First-principles data

| formula | system | theory | remark | result |
|---|---|---|---|---|
| a-HfO₂ with a Zr₃Ni metal gate | - | r²SCAN | a learned potential made the glass | work function of the parted electrode 3.367 eV; unrelaxed work of separation 3.439 J/m² |
| Hg₀.₅Cd₀.₅S₀.₈₁₂₅Te₀.₁₈₇₅/InAs grown on InAs(110) | - | HSE06 + SOC | this method failed a lab check: barrier for electrons | electron barrier from the first layer into the second 0.070 eV |
| La₂Zr₂O₇(110) (Fd-3m) grown on CaF₂(110) (Fm-3m) | - | r2SCAN+rVV10 | - | work of separation 1.10 J/m²; shortest distance across 2.25 Å; interface dipole 0.26 eV |
| VRh₃(111) (Pm-3m) grown on SnS₂(0001) (P-3m1) | - | r2SCAN+rVV10 | this method failed a lab check: work of separation | work of separation 2.58 J/m² |
| In substituting for Si at the MoSi₂(001)/Si(110) interface | 1.59×10¹⁴ cm⁻² | r²SCAN | the contact is strongly strained; an idealized interface; this method failed its lab check | energy relative to the main interface site (in place of Si, in the interior of Si) 1.43 eV; energy relative to the main interface site (in place of Si, in the fifth atomic layer of Si) 1.31 eV; energy relative to the main interface site (in place of Si, in the second atomic layer of Si) 0.92 eV; energy relative to the main interface site (in place of Si, in the first atomic layer of Si) 0.00 eV; energy relative to the main interface site (in place of Si, in the first atomic layer of MoSi2) 0.62 eV; energy relative to the main interface site (in place of Si, in the interior of MoSi2) 2.08 eV |
| Ti2Cu3 on SiGe(110) | - | r2SCAN with HSE06 band edges | this method failed its lab check | electron barrier 0.47 eV; hole barrier 0.56 eV |
| Fm-3m Co2MnSi(111) on Cmcm AgCuS(100) | - | r2SCAN+rVV10 | - | shortest distance across 2.25 Å; interface dipole -0.85 eV |
| Sr5Si3 on Si(001), with segregated Er | - | r²SCAN | - | interface energy 0.07 J/m² |